HSE06 ΔSCF on r²SCAN+rVV10 geometries run on pristine (10-10) facet of β-phase Si3N4, Hf atom (in C6H17HfN3; bonded to 3 N, and to 2 N of the surface) of reacted Hf(NMe2)4 (split into C6H17HfN3 (on N and Si), H (on N) and C2H6N (on Si)), at a coverage of 0.76/nm² (remark: not checked against measurements; other products may be lower; less sure, as electrons probably drifted into a level that the hole pulls down; less sure for a transition metal in a compound) finished: Hf 4f7/2 chemical shift ΔE_B relative to Hf with 4 N nearest neighbours in Hf(NMe2)4 vapour = 1.93 eV
RPBE ΔSCF on r²SCAN+rVV10 geometries run on (110) surface of tungsten with a 2×1 superstructure of oxygen in threefold hollows at half-monolayer coverage, Hf atom (in C6H18HfN3; bonded to 3 N, and to 2 O of the surface) of the adsorbed product of the step Hf(NMe2)4 → Hf(NMe2)3* + NMe2*, at a coverage of 0.88/nm² (remark: not checked against measurements; the product may have lower forms; less sure for a transition metal in a compound) finished: ΔBE(Hf 4f7/2) + Φ(adsorbate-free surface), relative to Hf coordinated to 4 N in gaseous Hf(NMe2)4 = 0.36 eV